Calculated properties

| Crystal | Space group | System | Theory | Remark | Result | observed |
|---|---|---|---|---|---|---|
| Li2SiTe3 | Imm2 | - | PET-OMAD-S+D3(BJ) (machine-learned potential) | - | softest optical mode frequency at q = 0 (negative if unstable) 31.49 cm⁻¹ | - |
| C14H6Mn2O6 | P-1 | at 6 GPa | HSE06+D3 | doubtful | electron band mass 4.68 mₑ | - |
| NaBaSeF | P4/nmm | - | DFT (r2SCAN) | - | calculated band gap 3.47 eV | - |
| In2CaSb | P4/mmm | - | DFT (LDA) | doubtful | ⟨vF⟩ 7.419 10⁵ m/s | - |
| ramsdellite TiO2 | Pnma | - | GFN1-xTB (tight binding) | - | hole effective mass (harmonic mean over directions) 1.148 mₑ | TiO2 (anatase, I41/amd): hole mass 0.8 m_e (298 K) |
| MnNi3Sc2Ge4 | P-4m2 | - | DFT-PBEsol | - | formation energy from the elements -0.58 eV/atom | - |
| CrCuIn2S4 | Amm2 | - | TASK | - | net magnetic moment μ 0.62 μ_B/atom | - |
| ReMoNb2Se8 | P3m1 | -3% (0001) biaxial strain | vdW-DF3-opt2 | - | density of electronic states g(E) within roughly 0.4 eV on either side of the Fermi level 0.588 states/eV per atom | - |
| ZnMgHg2Se4 | Ama2 | - | hybrid DFT (HSE06) | - | formation energy from the elements -0.72 eV/atom | - |
| Ti3VSe3Te5 | P3m1 | - | r²SCAN+rVV10 | - | net magnetic moment μ 0.08 μ_B/atom | - |
| PNO2F6 | C2/m | at 0.5 GPa | r²SCAN+D3(BJ) | - | calculated band gap 4.01 eV | - |
| SrFeAl2 | P21/m | - | DFT (r2SCAN) | - | cell parameter a 4.175 Å; unit-cell parameter b 7.233 Å; cell length c 6.265 Å; density 3.675 g/cm³; mean nearest-neighbour (NN) spacing 2.686 Å; angle β between the conventional lattice vectors a and c 109.4 degrees | - |
| Cu2UP2O10 | C2/m | +1% (010) biaxial strain | DFT-PBEsol | - | largest local spin magnetic moment μ_spin 0.611 μ_B; E(ε) − E(0) 1.114 meV atom⁻¹; average of the two in-plane principal stresses (tension taken as positive) 1.295 GPa | - |
| LuScSe2 | P-3m1 | - | DFT-PBEsol | - | density of electronic states g(E) within roughly 0.4 eV on either side of the Fermi level 0.408 states/eV per atom | - |
| In2SrBa2As4 | C2/m | - | TPSS | doubtful: it includes the strain energy of another functional's geometry | formation energy from the elements -0.91 eV/atom | - |
| Zn2Nb3 | I4/mmm | - | SOGGA | - | formation energy from the elements 0.06 eV/atom | - |
| MgAg2SiTe4 | I-42m | -1.5% uniaxial strain along [110] | DFT (LDA) | - | hole effective mass (harmonic mean over directions) 0.204 mₑ | - |
| XeF2 | I4/mmm | ε_[001] = +0.75%, uniaxial | HSE06+D3 | - | calculated Eg^dir 4.827 eV; hole effective mass (harmonic mean over directions) 1.812 mₑ | - |
| Mg2STe | I-42d | - | DFT-PBEsol | - | V/N 27.4 Å³/atom | - |
| MnCs2F4 | I4/mmm | - | DFT (r2SCAN) | not the ground state | Debye temperature from elastic constants 222.8 K | - |
| C7F5N | Pc | - | HSE06+D3 | - | average F-site bond length (first coordination sphere) 1.316 Å | - |
| Hf4Ba5O13 | I4/mmm | ε_[001] = +1%, uniaxial | CHGNet 0.3.0 (machine-learned potential) | - | V/N 15.7 Å³/atom | - |
| PdS6Br2 | P-1 | ε_[001] = -0.5%, uniaxial | hybrid DFT (HSE06) | - | calculated Eg^dir 1.958 eV | - |
| ZrTi2Pd5 | Imm2 | - | DFT (r2SCAN) | - | cell parameter a 4.728 Å; unit-cell parameter b 4.731 Å; cell length c 23.05 Å; density 9.264 g/cm³; mean nearest-neighbour (NN) spacing 2.690 Å | - |
| PtRb2C6N6 | P-31m | at the lattice parameters of K2PtC6N6 | evGW@r²SCAN | - | calculated band gap 10.36 eV | - |
| Hg2Os2LaC | P4/mmm | - | r²SCAN+SOC | - | density of electronic states g(E) within roughly 0.2 eV on either side of the Fermi level 0.563 states/eV per atom | - |
| Sn2Si4C5Ge | Pmm2 | at 5 GPa | HISS | - | density of electronic states g(E) within roughly 0.4 eV on either side of the Fermi level 0.024 states/eV per atom | - |
| CrNa3H6 | C2/m | - | HSEsol | - | net magnetic moment μ 0.30 μ_B/atom | - |
| Mn3AsCl2Br | Pm | -1.5% (010) biaxial strain | DFT-PBEsol | - | V/N 26.8 Å³/atom | - |
| TlCs2Cl5 | I4mm | ε_[110] = +0.75%, uniaxial | r²SCAN0 | - | calculated Eg^dir 4.626 eV; E(ε) − E(0) 0.031 meV atom⁻¹; uniaxial stress (+ tensile, − compressive) 0.078 GPa | - |
| CaLaSe2 | P4/mmm | -1.5% biaxial strain in the (001) plane | DFT (LDA) | - | V/N 25.3 Å³/atom | - |
| phi-AgIn2 | I4/mcm | -1.5% uniaxial strain along [001] | HISS | - | density of electronic states g(E) within roughly 0.2 eV on either side of the Fermi level 0.290 states/eV per atom | - |